{"formula": "orthorhombic Al4CO4", "sg": "Cmc21, orthorhombic", "case": "strained +4.5% in shear between [010] and [100]", "xc": "GW (G0W0@r²SCAN)", "theoretical Eg (direct) [eV]": 6.162, "median photon energy hν for optical transitions [eV]": 11.73}
{"formula": "triclinic CdAg2SiS3Te", "sg": "P1, triclinic", "xc": "PET-OMat-S (machine-learned potential)", "ΔE vs. Cm order [meV atom⁻¹]": -5.447}
{"formula": "orthorhombic Zn2Cs2SbP", "sg": "Pmmn, orthorhombic", "xc": "HSE06", "theoretical band gap Eg [eV]": 0.84}
{"formula": "monoclinic MnFeO3", "sg": "P21/m, monoclinic", "xc": "PBEsol", "volume [A^3/atom]": 10.1}